First-principles data

Within r2SCAN+rVV10, a single adatom of Au at a step of type A (square microfacet) on Pt(111) (remark: the slab's magnetism may be an artefact) is found to have an E_step − E_terrace (adatom at the lower step edge) of -0.831 eV.
Within GGA-PBEsol, an isolated Sn adatom at the B-type step (triangular microfacet) on Ti(0001) (remark: the adatom is metastable, as it's lower once it enters or rearranges the surface) is found to have an E_step − E_terrace (adatom at the lower step edge) of -0.577 eV.
Within r2SCAN+rVV10, an isolated zirconium adatom at a B step on Zr(0001) (remark: the slab's magnetism may be an artefact) is found to have an E_step − E_terrace (adatom at the lower step edge) of -1.167 eV.
a single Bi adatom at an A step (with a square microfacet) of Au(111) was studied in GGA-PBEsol, where its E_step − E_terrace (adatom at the lower step edge) equals -0.862 eV.
an isolated Sb adatom at the B-type step (triangular microfacet) on Ir(111) was studied in GGA-PBEsol, where its E_step − E_terrace (adatom at the lower step edge) equals -0.697 eV.
an isolated Bi adatom at the B-type step (triangular microfacet) on Al(111) was studied in r2SCAN+rVV10, where its E_step − E_terrace (adatom at the lower step edge) equals -0.389 eV.
an isolated Mn adatom at the B-type step (triangular microfacet) on Ag(111) was studied in RPBE, where its E_step − E_terrace (adatom at the lower step edge) equals -0.485 eV.
Within GGA-PBEsol, a single Pd adatom at a B step (with a triangular microfacet) of Ru(0001) is found to have an E_step − E_terrace (adatom at the lower step edge) of -0.717 eV.
Within RPBE, a single Ir adatom at a close-packed step of Ni(100) (remark: the adatom is metastable, as it's lower once it enters or rearranges the surface) is found to have an E_step − E_terrace (adatom at the lower step edge) of -0.366 eV.
a single Zn atom adsorbed at a close-packed step of W(110) was studied in GGA-PBEsol, where its E_step − E_terrace (adatom at the lower step edge) equals -0.575 eV.
Within r2SCAN+rVV10, a single Ru adatom at a B step (with a triangular microfacet) of Os(0001) (remark: functionals disagree on its spin) is found to have an E_step − E_terrace (adatom at the lower step edge) of -0.730 eV.